r2SCAN+rVV10 predicts that the reaction W-O + HBr → W-Br + H-O of one molecule with one W-O bond in amorphous WO3 (at one 1.7 Å bond picked for a low transition state, with the attacked W bonded to 5 O, and the leaving O to 1 W, with the molecule beside it, before it reacts) (remark: a learned potential made the glass; its cells are open ones, with large voids) has a distance from the attacked W to the leaving O of 1.70 Å, a distance from the attacked W to the molecule's Br of 3.19 Å, a distance from the molecule's Br to the transferred H of 1.43 Å and a distance from the leaving O to the transferred H of 3.22 Å.